First-principles data

A sheet of PtReSe2Te2 was studied in DFT-PBEsol (remark: doubtful), where its workfunction equals 4.31 eV.
Within HSEsol, Ni2TaZn [No. 123] is found to have a N(E) within ~0.2 eV of E_F of 0.410 states/eV per atom.
FePd4Ni4 [C2/m] (-1% biaxial strain in the (100) plane) was studied in DFT-PBEsol, where its length of lattice vector a equals 8.177 Å, its unit cell dimension b equals 3.694 Å, its unit-cell edge length c equals 7.690 Å, its density equals 10.69 g/cm^3, its average distance from each atom to its closest neighbor equals 2.522 Å and its shortest Fe–neighbor distance in the first coordination shell equals 2.551 Å.
Within DFT-r2SCAN, Sc4C2SbAs [No. 187] (-0.5% biaxial strain in the (11-20) plane) is found to have a N(E) within ~0.2 eV of E_F of 0.261 states/eV per atom, an E(ε) − E(0) of 0.340 meV/atom and a mean in-plane stress (negative in compression) of -0.801 GPa.